Computed values

Q: What does DFT-r2SCAN give for Co<sub>4</sub>NbP<sub>4</sub>Ta<sub>3</sub> (space group No. 6)?
A: The Ta–neighbour distance averaged over the 13 closest atoms is 2.735 Å and the Nb–neighbour distance averaged over the 13 closest atoms is 2.741 Å.